Calculated properties

finite-field PBEsol predicts that those unreacted O-H bonds that were held in place (4 per cell) around the step O-HfBr3* + H → O-HfBr2* + HBr (earlier: HfBr4 binds at O-H and loses Br as HBr) on (101) surface of α-cristobalite SiO2 with 4.9 Q³ silanols/nm² (cell area 1.6 nm²) (remark: not checked against measurements; each bond is taken as a local mode) has a summed infrared intensity of their stretches (before the step, field normal to the surface) of 31 km/mol.
finite-field PBEsol predicts that those unreacted Si-H bonds that were held in place (14 per cell) around the step GeH3* → GeH* + H2(g) (at the two atoms of one dimer (Ge-GeH3 and Ge-H)) on otherwise hydrogen-saturated 2×1 silicon (001) surface (cell area 2.4 nm²) (remark: not checked against measurements; the product may have lower forms; each bond is taken as a local mode) has a summed infrared intensity of their stretches (after the step, field normal to the surface) of 166 km/mol.
finite-field PBEsol predicts that those unreacted N-H bonds that were held in place (11 per cell) around the step N-H* + MoCl5 → N-MoCl4* + HCl on β-Si3N4(0001) with 6.0 NH2 and 6.0 NH per nm² (1.5 nm² cell) (remark: not checked against measurements; other bonds also changed, which the equation doesn't show; each bond is taken as a local mode) has a summed infrared intensity of their stretches (before the step, field normal to the surface) of 151 km/mol.
finite-field PBEsol gives those unreacted O-H bonds that were held in place (2 per cell) around the step O-H* + HfCl4 → O-HfCl3* + HCl on hydroxylated (1-102) face of α-Al2O3 with 4.1 singly coordinated and 4.1 multiply coordinated OH groups per nm² (cell area 1.2 nm²) (remark: not checked against measurements; the product may have lower forms; each bond is taken as a local mode) a summed infrared intensity of their stretches (after the step, field normal to the surface) of 154 km/mol.
finite-field PBEsol predicts that those unreacted O-H bonds that were held in place (5 per cell) around the step O-SiH2(NHtBu)* + H2O → O-SiH2(OH)* + tBuNH2 (earlier: SiH2(NHtBu)2 binds at O-H and loses NHtBu as tBuNH2) on a-InGaZnO4 (6.9 OH/nm²) (cell area 1.2 nm²) (remark: not checked against measurements; one small patch, and a learned potential made the glass; the product may have lower forms; each bond is taken as a local mode) has a summed infrared intensity of their stretches (after the step, field normal to the surface) of 76 km/mol.
finite-field PBEsol gives those unreacted O-H bonds that were held in place (5 per cell) around the step O-H* + SiMe3(NMe2) → O-SiMe3* + HNMe2 on hydroxylated (111) facet of bixbyite-structured Y2O3 with 3.1 bridged OH groups/nm² (cell area 1.9 nm²) (remark: not checked against measurements; each bond is taken as a local mode) a summed infrared intensity of their stretches (before the step, field normal to the surface) of 58 km/mol.
finite-field PBEsol gives those unreacted Ge-H bonds that were held in place (8 per cell) around the step Si2H6(g) → Si2H5* + H* (at two bonded surface atoms (bare Ge and bare Ge)) on otherwise H-terminated Ge(110) (cell area 1.4 nm²) (remark: not checked against measurements; each bond is taken as a local mode) a summed infrared intensity of their stretches (before the step, field normal to the surface) of 116 km/mol.